H-terminated Si(100)-(2×1), one H per dimer atom, after substituting Br for 5.1 H per nm², removal of one surface atom as SiBr2(g), 1.18 nm² cell
functional: r2SCAN+rVV10
remark: not checked against measurements; an upper bound
removal energy (at the easiest site found, with any ligands taken from the surface): 5.74 eV

rearranged bare monoclinic HfO₂(001) after replacement of 11.4 O/nm² with 2 F each, removal of one surface atom as HfF4(g), 1.05 nm² cell
functional: HSE06//r2SCAN+rVV10
remark: not checked against measurements; a rebuilt layer, which a real surface needn't reach; an upper bound
removal energy (at the easiest site found, with any ligands taken from the surface): 5.06 eV

Ru(101̄0) surface carrying 2.2 adsorbed oxygen atoms per nm², with no termination before adsorption, removal of one surface atom as Ru(g), 0.92 nm² cell
functional: rev-vdW-DF2//r2SCAN+rVV10
remark: not checked against measurements; an upper bound; r2SCAN+rVV10's magnetism here may be an artefact
removal energy (at the easiest site found, with any ligands taken from the surface): 8.23 eV

initially bare Al(100), after adsorbing 3.1 H per nm², removal of one surface atom as Al(g), 1.27 nm² cell
functional: rev-vdW-DF2//r2SCAN+rVV10
remark: not checked against measurements; an upper bound
removal energy (at the easiest site found, with any ligands taken from the surface): 3.88 eV

HF-adsorbed β-Ga₂O₃(010) (rearranged, initially clean, 15.3 molecules/nm²), removal of one surface atom as GaF3(g), 1.37 nm² cell
functional: RPBE//r2SCAN+rVV10
remark: not checked against measurements; a rebuilt layer, which a real surface needn't reach; an upper bound
removal energy (at the easiest site found, with any ligands taken from the surface): 1.11 eV

F-covered Ge(100) at 15.6 F atoms/nm², starting from the clean p(2×2) buckled-dimer surface, removal of one surface atom as GeF4(g), 1.28 nm² cell
functional: HSE06//r2SCAN+rVV10
remark: not checked against measurements; a rebuilt layer, which a real surface needn't reach; an upper bound
removal energy (at the easiest site found, with any ligands taken from the surface): 0.82 eV

rearranged form of bare C54-TiSi2(001), after adsorbing 3.8 Cl per nm², removal of one surface atom as TiCl(g), 1.57 nm² cell
functional: r2SCAN+rVV10
remark: not checked against measurements; a rebuilt layer, which a real surface needn't reach; an upper bound
removal energy (at the easiest site found, with any ligands taken from the surface): 5.79 eV

restructured a-SiO₂ with F after adsorption of 1.4 HF molecules per nm², removal of one surface atom as SiF4(g), 1.45 nm² cell
functional: HSE06//r2SCAN+rVV10
remark: not checked against measurements; a rebuilt layer, which a real surface needn't reach; an upper bound; one patch of a glass that a learned potential made
removal energy (at the easiest site found, with any ligands taken from the surface): 1.85 eV